Calculated properties

formula & space group & system & method & remark & result & experiment \\
\hline
zinc-blende ZnS & - & (110) surface, 9.5 Å thick & r2SCAN & - & calculated E$_{g}$ (direct) 3.002 eV & bulk ZnS (sphalerite, F-43m): band gap 3.6 eV (at Γ) \\
tetragonal rhenium molybdenum oxide ReMoO$_{6}$ & #129 & vanadium atom occupying a Re lattice site, 1 in every 4 substituted & PET-OMAD-S (machine-learned potential) & doubtful: it relaxed to a cell whose proportions differ from the given one's by over 8% & substitutional energy -0.78 eV & - \\
orthorhombic MgSiN$_{2}$ & - & (010) surface, 16.2 Å thick & r2SCAN & - & average nearest-neighbor distance ⟨d$_{NN}$⟩ 1.800 Å; slab thickness between the outermost nuclei 14.88 Å; shortest interatomic distance 1.634 Å & - \\
trigonal Pt$_{2}$NiCuAl$_{5}$ intermetallic & #156 & (11-20) surface, 8.1 Å thick & PBE & - & E$_{vac}$ − E$_{F}$ 4.32 eV & - \\